DFT results

Within HSE06, the S_Si-S_Si complex in diamond cubic Si (space group Fd-3m, cubic) is found to have an E_bind (S_Si^• + S_Si^• ⇌ (S_Si-S_Si)^••, energy cost of separating the pair) of 2.35 eV, an E_bind (S_Si^× + S_Si^• ⇌ (S_Si-S_Si)^•, energy cost of separating the pair) of 2.48 eV and an E_bind (S_Si^× + S_Si^× ⇌ (S_Si-S_Si)^×, energy cost of separating the pair) of 2.36 eV.